First-principles data

Compound; Space group; System; Theory; Result
MgGeN2; I-42d; temperature: 300; HSE06; lattice thermal conductivity along the c axis at 300 K (BTE, HSE06) 72.52 W/mK
Co4Al2O9; P-3c1; temperature: 300; HSE06; lattice thermal conductivity along the c axis at 300 K (BTE, HSE06) 57.85 W/mK
tetragonal Be1 Pt1 S2; P42/mmc; temperature: 300; HSE06; lattice thermal conductivity along the c axis at 300 K (BTE, HSE06) 32.60 W/mK
Hf4WO11; C2; temperature: 300; HSE06; lattice thermal conductivity along the c axis at 300 K (BTE, HSE06) 5.27 W/mK
orthorhombic As2 Ba1 Be8 P4; Immm; temperature: 300; HSE06; lattice thermal conductivity along the c axis at 300 K (BTE, HSE06) 2.21 W/mK
defect chalcopyrite ZnGa2S4; I-4; temperature: 300; HSE06; lattice thermal conductivity along the c axis at 300 K (BTE, HSE06) 19.31 W/mK
tetragonal B1 Cu1 O2; I-42d; temperature: 300; HSE06; lattice thermal conductivity along the c axis at 300 K (BTE, HSE06) 8.36 W/mK
trigonal Cu1 In2 K1 O4; P-3m1; temperature: 300, grain: 50; HSE06; "lattice thermal conductivity along the c axis at 300 K (BTE, HSE06) 6.34 W/mK; HSE06 lattice thermal conductivity for 50 nm grains normalized to the bulk value at 300 K 57 %"
tetragonal C9 Ge1 Si8; I-4m2; temperature: 300; HSE06; lattice thermal conductivity along the c axis at 300 K (BTE, HSE06) 236.21 W/mK
trigonal Be7 Mg1 O8; P3m1; temperature: 300, grain: 20; HSE06; lattice thermal conductivity along the c axis at 300 K (BTE, HSE06) 28.81 W/mK
NaCuO2; Cmcm; temperature: 300; HSE06; lattice thermal conductivity along the c axis at 300 K (BTE, HSE06) 15.48 W/mK
tetragonal Li2O (lithium oxide); P42/mnm; temperature: 300, grain: 20; HSE06; lattice thermal conductivity along the c axis at 300 K (BTE, HSE06) 29.71 W/mK